Computed values

crystal & space group & system & method & remark & result \\
\hline
SrPdMnGe$_{2}$ & I$\bar{4}$m2, no. 119 & neutral antisite Pd on the Ge sublattice (Pd$_\text{Ge}$), 25-atom cell, from the pure elements & r2SCAN meta-GGA & - & defect formation energy 0.58 eV \\
Zr$_{4}$InC$_{2}$Se & P$\bar{6}$m2, no. 187 & neutral vacancy on the In sublattice (V$_\text{In}$), 32-atom cell & r2SCAN+SOC & - & density of electronic states g(E) within roughly 0.4 eV on either side of the Fermi level 0.322 states/eV per atom \\
Ti$_{2}$NbCo$_{3}$ & Imma, no. 74 & - & DFT-LDA & - & density of electronic states g(E) within roughly 0.4 eV on either side of the Fermi level 0.867 states/eV per atom \\
La$_{2}$W$_{2}$O$_{9}$ & P$\bar{1}$, no. 2 & Pb substituting for La (Pb$_\text{La}$) (site 2 of 2), 1 in 4 & WC & doubtful: it includes the strain energy of another functional's geometry & substitutional energy 8.08 eV \\